At the DFT (r2SCAN) level, Cl occupying an Al site at the coincidence-site-lattice Σ7 (321)[1̄11] symmetric tilt boundary in CsCl-type RuAl (most stable site, solute coverage of 1 atom per 1.00 nm²) shows a minimum Cl-Ru distance from the solute of 2.31 angstrom, a minimum Cl-Al distance from the solute of 2.75 angstrom, a Bader partial charge of the Cl impurity atom of -0.61 e and a Voronoi volume of the Cl solute of 14.1 Å^3.
According to DFT (r2SCAN), an atom of chlorine replacing aluminum at the coincidence interface joining the (110) face of RuAl to the (0001) face of titanium (energetically most stable site, one solute per 1.26 nm², matched 10:18 in surface cells, 5.3° rotated, Ti at -2.2% and -4.2% strain) (remark: an idealized interface, with no sites tried inside the Ti) has a minimum Cl-Ru distance from the solute of 2.33 angstrom, a minimum Cl-Ti distance from the solute of 2.33 angstrom, a minimum Cl-Al distance from the solute of 3.12 angstrom, a Hirshfeld magnetic moment of the Cl solute of 0.00 Bohr magnetons and a Voronoi volume of the Cl solute of 14.4 Å^3.